First-principles data

1. gas-phase dissociative ionization e⁻ + SiH2(SMe2) → SiH2 + Me2S⁺ + 2 e⁻: ωB97M-V//ωB97X-D3(BJ) (remark: not checked against measurements) thermodynamic threshold (T = 0 K) 9.66 eV
2. cyclopentadiene molecule adsorbed on the (0001) face of ruthenium: RPBE//rev-vdW-DF2 (remark: the same calculation in rev-vdW-DF2 missed its lab check on binding energies) Gibbs adsorption energy within the harmonic approximation at 200 °C and 10 Pa 0.45 eV, Gibbs adsorption energy within the harmonic approximation at 300 °C and 10 Pa 0.73 eV, Gibbs adsorption energy within the harmonic approximation at 400 °C and 10 Pa 1.00 eV